RaVF<sub>6</sub> [R-3m, #166]; revM06; theoretical band gap 6.02 eV
LaMnTiPb<sub>2</sub> [I-4m2, #119]; PBEsol (remark: not the ground state; doubtful); theoretical band gap 0.00 eV
BiAs<sub>2</sub>InSe<sub>2</sub>Te<sub>4</sub> [Pm, #6]; HSE06; theoretical band gap 0.48 eV
Ag<sub>2</sub>ZnCl<sub>4</sub> [Aem2, #39]; HSE06; theoretical band gap 3.16 eV
Cu3NbS4 [P-43m], on the lattice of Cu3VS4; PBEsol; theoretical band gap 1.62 eV
SiBi<sub>4</sub>Te<sub>7</sub> [P-3m1, #164], +1.5% equibiaxial strain in (0001); LC-ωPBE; theoretical band gap 4.54 eV
LaZnGa [Imm2, #44]; HISS+SOC; theoretical band gap 0.00 eV
BaTa2S6 [C2/m], +2% biaxial strain in the (100) plane; HSE06; theoretical band gap 1.96 eV